First-principles data

At the LAK on r2SCAN geometries level, an H atom (neighbours Zn at 1.74 Å (which has 4 O), In at 1.89 Å (4 O); nearest O at 2.73 and 2.82 Å) at an O vacancy holding one H (charge +1; as H on metal; the missing O was bonded to 2 In and 2 Zn; nearest metals In at 2.1 Å, Zn at 2.2 Å, Zn at 2.6 Å, In at 2.6 Å and Zn at 3.3 Å) in amorphous ternary oxide containing indium and zinc in a mole ratio of 2 to 1 (remark: such values missed their lab check, which had only other elements; a learned potential made the glass) shows a NQCC C_Q for ²H of 0.065 MHz and an asymmetry parameter η of the electric field gradient tensor of 0.16. At the LAK on r2SCAN geometries level, an H atom (neighbours Zn at 1.62 Å (which has 3 O), Zn at 1.70 Å (4 O); nearest O at 2.48 and 2.66 Å) at interstitial H (charge -1; as H on metal; nearest metals Zn at 1.6 Å, Zn at 1.7 Å, In at 3.2 Å, In at 3.4 Å and Zn at 3.4 Å) in low-density a-InGaZnO₄ (ρ = 5.53 g/cm³) (remark: such values missed their lab check, which had only other elements; a learned potential made the glass; usually not the lowest form at this charge) shows a NQCC C_Q for ²H of 0.063 MHz and an asymmetry parameter η of the electric field gradient tensor of 0.46. At the HSE06 on r2SCAN geometries level, an H atom (neighbours Zn at 1.60 Å (which has 3 O), Zn at 1.64 Å (2 O); nearest O at 2.41 and 2.91 Å) at interstitial H (charge -1; as H on metal; nearest metals Zn at 1.6 Å, Zn at 1.6 Å, Zn at 2.6 Å, Zn at 2.8 Å and Zn at 3.5 Å) in amorphous Ga-Zn oxide (Ga:Zn = 1:2) (remark: such values missed their lab check, which had only other elements; a learned potential made the glass; usually not the lowest form at this charge; includes a lasting rearrangement of the glass) shows a NQCC C_Q for ²H of 0.059 MHz and an asymmetry parameter η of the electric field gradient tensor of 0.87. According to r2SCAN, an H atom (of a hydroxyl; nearest O at 0.982 and 1.78 Å; its O has Ga at 1.86 Å (which has 4 O), Ga at 1.96 Å (5 O)) at interstitial H (charge +1; as a hydroxyl; nearest metals Ga at 2.3 Å, Ga at 2.4 Å, Ga at 2.5 Å, Ga at 2.8 Å and Ga at 3.4 Å) in amorphous ternary oxide containing indium and gallium in a mole ratio of 1 to 5 (remark: such values missed their lab check, which had only other elements; a learned potential made the glass; includes a lasting rearrangement of the glass) has a NQCC C_Q for ²H of 0.237 MHz and an asymmetry parameter η of the electric field gradient tensor of 0.16. At the LAK on r2SCAN geometries level, an H atom (of a hydroxyl; nearest O at 0.972 and 2.10 Å; its O has Ga at 1.95 Å (which has 5 O), In at 2.29 Å (5 O)) at interstitial H (charge -1; as a hydroxyl; nearest metals Ga at 2.4 Å, In at 2.5 Å, In at 2.8 Å, Ga at 2.9 Å and Ga at 3.0 Å) in amorphous ternary oxide containing indium and gallium in a mole ratio of 1 to 2 (remark: such values missed their lab check, which had only other elements; a learned potential made the glass; it may ionize in a larger cell; metals trap two of the electrons, and in HSE06 such forms are almost never as stable as charge +1) shows a NQCC C_Q for ²H of 0.276 MHz and an asymmetry parameter η of the electric field gradient tensor of 0.04. At the HSE06 on r2SCAN geometries level, an H atom (neighbours Ga at 1.56 Å (which has 4 O); nearest O at 2.57 and 2.69 Å; H at 2.27 Å) at an O vacancy holding two H (charge 0; as two H on metals; the missing O was bonded to 2 Ga and 1 Zn; nearest metals Ga at 1.9 Å, Ga at 2.0 Å, Zn at 2.2 Å, Ga at 3.1 Å and Ga at 3.2 Å) in a-InGaZnO (In:Ga:Zn = 1:3:2) (remark: such values missed their lab check, which had only other elements; a learned potential made the glass) shows a NQCC C_Q for ²H of 0.076 MHz and an asymmetry parameter η of the electric field gradient tensor of 0.15. At the HSE06 on r2SCAN geometries level, an H atom (neighbours Ga at 1.71 Å (which has 3 O), In at 1.95 Å (5 O); nearest O at 2.60 and 2.72 Å) at an O vacancy holding one H (charge -1; as H on metal; the missing O was bonded to 1 In and 2 Ga; nearest metals Ga at 1.9 Å, In at 2.0 Å, Ga at 2.7 Å, Zn at 3.1 Å and Zn at 3.3 Å) in a-InGaZnO (In:Ga:Zn = 2:1:1) (remark: such values missed their lab check, which had only other elements; a learned potential made the glass; it may ionize in a larger cell; metals trap two of the electrons, and in HSE06 such forms are almost never as stable as charge +1) shows a NQCC C_Q for ²H of 0.072 MHz and an asymmetry parameter η of the electric field gradient tensor of 0.16. At the LAK on r2SCAN geometries level, an H atom (neighbours Zn at 1.66 Å (which has 3 O), In at 1.94 Å (4 O); nearest O at 2.48 and 2.60 Å) at an O vacancy holding one H (charge -1; as H on metal; the missing O was bonded to 1 In and 3 Zn; nearest metals Zn at 1.9 Å, Zn at 2.0 Å, Zn at 2.1 Å, In at 2.1 Å and Zn at 3.0 Å) in amorphous ternary oxide containing indium and zinc in a mole ratio of 1 to 3 (remark: such values missed their lab check, which had only other elements; a learned potential made the glass; it may ionize in a larger cell; metals trap two of the electrons, and in HSE06 such forms are almost never as stable as charge +1) shows a NQCC C_Q for ²H of 0.060 MHz and an asymmetry parameter η of the electric field gradient tensor of 0.27. At the HSE06 on r2SCAN geometries level, an H atom (of a hydroxyl; nearest O at 0.973 and 2.33 Å; its O has Ga at 2.08 Å (which has 5 O), In at 2.23 Å (6 O), In at 2.33 Å (5 O)) at interstitial H (charge +1; as a hydroxyl; nearest metals Ga at 2.5 Å, In at 2.7 Å, Ga at 2.8 Å, Zn at 2.8 Å and In at 2.9 Å) in a-InGaZnO (In:Ga:Zn = 2:2:1) (remark: such values missed their lab check, which had only other elements; a learned potential made the glass) shows a NQCC C_Q for ²H of 0.273 MHz and an asymmetry parameter η of the electric field gradient tensor of 0.03. At the r2SCAN level, an H atom (of a hydroxyl; nearest O at 1.025 and 1.54 Å; its O has In at 2.08 Å (which has 4 O), In at 2.14 Å (6 O)) at an O vacancy holding two H (charge +2; as one H on metal and a hydroxyl; the missing O was bonded to 3 In and 1 Ga; nearest metals In at 2.1 Å, Ga at 2.1 Å, In at 2.4 Å, In at 2.6 Å and In at 3.3 Å) in amorphous ternary oxide containing indium and gallium in a mole ratio of 2 to 1 (remark: such values missed their lab check, which had only other elements; a learned potential made the glass) shows a NQCC C_Q for ²H of 0.142 MHz and an asymmetry parameter η of the electric field gradient tensor of 0.16. According to r2SCAN, an H atom (of a hydroxyl; nearest O at 1.010 and 1.62 Å; its O has Ga at 1.88 Å (which has 4 O), Zn at 2.05 Å (5 O), Zn at 2.24 Å (5 O)) at interstitial H (charge +1; as a hydroxyl; nearest metals Zn at 2.3 Å, Ga at 2.4 Å, Ga at 2.7 Å, Zn at 2.8 Å and Zn at 3.2 Å) in a-InGaZnO (In:Ga:Zn = 1:1:4) (remark: such values missed their lab check, which had only other elements; a learned potential made the glass; includes a lasting rearrangement of the glass) has a NQCC C_Q for ²H of 0.174 MHz and an asymmetry parameter η of the electric field gradient tensor of 0.10. According to HSE06 on r2SCAN geometries, an H atom (neighbours Ga at 1.59 Å (which has 3 O), In at 2.16 Å (5 O); nearest O at 2.45 and 2.60 Å) at interstitial H (charge -1; as H on metal; nearest metals Ga at 1.6 Å, In at 2.2 Å, Ga at 3.0 Å, Zn at 3.0 Å and Ga at 3.3 Å) in a-InGaZnO (In:Ga:Zn = 2:3:1) (remark: such values missed their lab check, which had only other elements; a learned potential made the glass; usually not the lowest form at this charge; includes a lasting rearrangement of the glass) has a NQCC C_Q for ²H of 0.083 MHz and an asymmetry parameter η of the electric field gradient tensor of 0.08.